First-principles data

ZnAuLaP$_2$ [#156], in the unit cell of LaAuZnAs$_2$; PET-OMat-S (machine-learned potential) (remark: without LO-TO splitting); highest Γ-point phonon frequency 232 cm⁻¹
full-Heusler AlFe$_2$Ta, under 4 GPa; PBEsol; calculated energy gap 0.26 eV
WBaO$_3$ [#221]; PBEsol; volume per atom 13.0 Å³/atom
NiYB$_2$ [#38]; HSE06; volume per atom 13.6 Å³/atom